DFT results

| crystal | functional | remark | result |
|---|---|---|---|
| a-Ge13As15Se72 (at.%) | r2SCAN with HSE06's shift | a learned potential made the glass; this method failed a lab check: Tauc gap, between like materials | computed Tauc gap 1.785 eV |
| amorphous Ge29Sb28S43 | r2SCAN with HSE06's shift | a learned potential made the glass; this method failed a lab check: Tauc gap, between like materials | computed Tauc gap 0.710 eV |
| a-SiO2–Al2O3 (87.6 mol% SiO2, 12.4 mol% Al2O3) | r2SCAN with HSE06's shift | a learned potential made the glass | computed Tauc gap 6.899 eV; refractive index at 633 nm 1.499 |
| amorphous Sb23Ge7Se46Te24 | r2SCAN with HSE06's shift | a learned potential made the glass; this method failed a lab check: Tauc gap, between like materials | computed Tauc gap 0.986 eV |
| a-Sn6Sb59Se35 (at.%) | r2SCAN with HSE06's shift | a learned potential made the glass; this method failed a lab check: Tauc gap, between like materials | computed Tauc gap 0.341 eV |
| amorphous Al74Sr26 oxide | r2SCAN with HSE06's shift | a learned potential made the glass | computed Tauc gap 5.403 eV; refractive index at 633 nm 1.669 |
| a-In2O3–GeO2–WO3 (41.8 mol% In2O3, 31.2 mol% GeO2, 27 mol% WO3) | r2SCAN with HSE06's shift | a learned potential made the glass | computed Tauc gap 3.476 eV; refractive index at 633 nm 1.997 |
| a-Hf0.5Al0.26Zr0.15La0.09O1.09N0.49 | r2SCAN with HSE06's shift | a learned potential made the glass | computed Tauc gap 3.621 eV; refractive index at 633 nm 2.256 |
| a-TiO2–PbO–Nb2O5–SiO2 (36.7 mol% TiO2, 31.1 mol% PbO, 11.1 mol% Nb2O5, 21.1 mol% SiO2) | r2SCAN with HSE06's shift | a learned potential made the glass | computed Tauc gap 3.909 eV; refractive index at 633 nm 2.140 |
| amorphous Si82Ti12Na6 oxide | r2SCAN with HSE06's shift | a learned potential made the glass | computed Tauc gap 5.048 eV; refractive index at 633 nm 1.532 |
| a-Ge28Sb19Te26Se27 (at.%) | r2SCAN with HSE06's shift | a learned potential made the glass; this method failed a lab check: Tauc gap, between like materials | computed Tauc gap 0.741 eV |
| a-Al2O3–SiO2–SrO (41.8 mol% Al2O3, 46.8 mol% SiO2, 11.3 mol% SrO) | r2SCAN with HSE06's shift | a learned potential made the glass | computed Tauc gap 6.169 eV; refractive index at 633 nm 1.621 |